Calculated properties

crystal & space group & system & functional & remark & substitution energy [eV] \\
\hline
strontium titanium oxide & P4/mbm & H replacing O (HO) (site 2 of 2), substitution level 1/18 & SevenNet-l3i5 (machine-learned potential) & - & 4.12 \\
cubic BaSnO3 & Pm-3m & Sb substituting for Sn, 1 in 8 & PET-MAD-S 1.6 (machine-learned potential) & - & 0.41 \\
Zn4CdMgO6 & Pmm2 & Ga replacing Zn (GaZn) (site 2 of 2), substitution level 1/8 & PBEsol & - & -0.67 \\
SnSi5C6 & R3 & B substituting for C (site 4 of 4), 1 in 12 & PBE & - & 1.46 \\
W4Se5Te3 & P3m1 & Sb replacing W (SbW) (site 2 of 4), substitution level 1/12 & PBE & doubtful: it includes the strain energy of another functional's geometry & 3.33 \\
Na9Sb2P & C2/m & Ge replacing Sb (GeSb), substitution level 1/4 & PBE & doubtful: it includes the strain energy of another functional's geometry & 1.97 \\
tetragonal barium tungsten oxide & - & Pb replacing Ba (PbBa), substitution level 1/4 & LDA & doubtful: it includes the strain energy of another functional's geometry & 4.66 \\
WMoS2Se2 & P-6m2 & As substituting for Se, 1 in 8 & r2SCAN+D3(BJ) & - & 1.70 \\
HfSnSe4 & P-3m1 & Te substituting for Se (next to 3 Hf), 1 in 16 & WC & doubtful: it includes the strain energy of another functional's geometry & 0.83 \\
Al3NiPt & Cm & Zn replacing Al (ZnAl) (next to 6 Al, 2 Ni and 3 Pt), -0.5% biaxial strain in the (11-20) plane, 1/18 doping & PET-OMat-S (machine-learned potential) & - & 0.83 \\
zinc-blende boron monoarsenide & - & S replacing As (SAs), substitution level 1/16 & PET-OMat-S+D3(BJ) (machine-learned potential) & - & 0.48 \\
Ge2STe & Cm & Sb replacing Ge (SbGe) (site 1 of 2), substitution level 1/18 & r2SCAN & doubtful: it includes the strain energy of another functional's geometry & 0.53 \\
Cd3SSe2 & P-3m1 & In replacing Cd (InCd) (next to 6 Se), substitution level 1/12 & SCAN & doubtful: it includes the strain energy of another functional's geometry & -0.15 \\
LiMg7 & P-6m2 & Pb replacing Mg (PbMg) (site 2 of 3), substitution level 1/21 & r2SCAN+rVV10 & doubtful: it includes the strain energy of another functional's geometry & -0.40 \\
SnGeO4 & Cmmm & Al replacing Ge (AlGe), substitution level 1/4 & PBEsol & doubtful & -1.54 \\
elemental silicon & - & substitutional Al (AlSi), substitution level 1/32 & PBE & doubtful & 0.81 \\